rearranged amorphous Si$_3$N$_4$ with F and NH, one impact of a neutral 25 eV Br atom, incidence normal to the surface, impact site 0.1 Å from the uppermost Si atom, passing 0.69 Å from F sitting 0.6 Å above the top and 0.10 Å from Si sitting 0.8 Å below the top, target at 0 K by r2SCAN molecular dynamics (remark: one trajectory, not a mean; a learned potential made the glass) => largest depth attained by Br along the inward normal from the uppermost host atom (negative above it) 0.13 Å, nearest approach of the impinging particle to any fluorine atom 1.65 Å, nearest approach of the impinging particle to any nitrogen atom 1.71 Å, nearest approach of the impinging particle to any silicon atom 1.89 Å, highest recoil energy among the slab's silicon atoms 2.07 eV, highest recoil energy among the slab's nitrogen atoms 1.29 eV